Computed values

We ran ωB97M-V//r2SCAN+rVV10 on the reaction CF3C2H4SH → C3H4F3S* + H* (by S-H scission) on a-Al₂O₃ with a surface OH coverage of 7.2 per nm² (A = 1.11 nm² per cell) (remark: not checked against measurements; one patch of a glass that a learned potential made; the slab has a lower form) and found that its reaction energy to the adsorbed products, relative to the separated reactants is -0.64 eV.

When rock-salt AlN doped with 25 at.% Sc (cation basis) (cell and ions relaxed to zero stress, single Al₃₆Sc₁₂N₄₈ SQS cell) is calculated with DFT-LDA, the a-axis lattice parameter is 4.136 Å.

When the isolated neutral K–Br diatomic system (unrestricted formalism, lowest electronic state obtained) is calculated with scalar-relativistic r2SCAN, the net number of unpaired spins at a separation of 0.2 Å is 0.00, the net number of unpaired spins at a separation of 0.25 Å is 0.00, the net number of unpaired spins at a separation of 0.3 Å is 0.00, the net number of unpaired spins at a separation of 0.35 Å is 0.00, the net number of unpaired spins at a separation of 0.4 Å is 0.00 and the net number of unpaired spins at a separation of 0.45 Å is 2.

When V_N in an amorphous-Ta₂O₅ stack between TiN(001) electrodes (interface 1, electrode-side interfacial plane, coordination 1 Ta + 5 Ti, 8.6×10^13 cm^-2) is calculated with DFT (r2SCAN) (remark: one site in one model), the minimum Ta–Ti separation across the vacancy is 2.87 Å.

When the etch step (*O)3SiF + HF(g) + H2O(g) → (*O)2SiF2 + *OH + H2O(g) (HF breaking the Si-O back bond, with H2O as the proton's relay) on amorphous SiO₂ with a surface concentration of 1.4 free –OH sites/nm² (at the silicon atom that originally has one 1.58 Å Si-F bond and 1.62, 1.64 and 1.66 Å Si-O bonds, losing the 1.66 Å bond, 1.45 nm² per cell) is calculated with HSE06-D3(BJ)//r2SCAN+rVV10 with a ωB97M-V cluster correction (remark: r2SCAN+rVV10 missed its lab check on barriers; one patch of a glass that a learned potential made; one site of one small amorphous model; other bonds change too; the surface is metastable, as it has a lower form), the largest forward energy span between any two states of the reaction profile, including desorption is 0.47 eV.

When P42/nmc-phase HfO₂ whose cation sites are 6.25% Y and whose O sites are 1.56% vacant, the vacancies compensating the dopant (epitaxially strained to the (111) plane of the polar phase at -1% biaxial strain, in its own lowest-energy orientation, single Hf₃₀Y₂O₆₃ SQS) is calculated with DFT (PBEsol) (remark: not checked against measurements; the tetragonal cell is distorted, and is tetragonal only on average), the ⟨ε∞⟩ is 5.09.

When a vacancy on In's site in ZnInGaO4 (space group R3m) (ordered model, charge -3, no free-carrier scattering, 1e20 defects/cm³) is calculated with HSE06 (partly with r2SCAN force constants) + T-matrix and Boltzmann transport (remark: the same calculation in r2SCAN missed its lab check on dopants that give free carriers; the defect's scattering is probably a little low; the real, disordered material conducts heat much less well; a lower structure may have been missed; this charge state may not be the stable one), the 300 K lattice thermal conductivity k⊥c is 18.3 W m-1 K-1 and the κph(300 K) along c is 15.0 W m-1 K-1.

We ran rev-vdW-DF2//r2SCAN+rVV10 on the reaction [C7H5O2]* + MoO2Cl2 → Cl* + [C7H5O2]MoO2Cl at a full inhibitor layer of benzoic acid (bound by PhCOOH + NH2* → C7H5O2* + NH3; 4.3 per nm²) on amorphous Si₃N₄, surface groups: 4.3 NH₂/nm² + 4.3 NH/nm² (A = 1.16 nm² per cell) (remark: not checked against measurements; its edge-sharing tetrahedra may be unusually reactive; one patch of a glass that a learned potential made; the slab has a lower form) and found that its reaction energy to the adsorbed products, relative to the separated reactants is 0.40 eV and its reaction energy from the separated reactants to the separated products is 0.48 eV.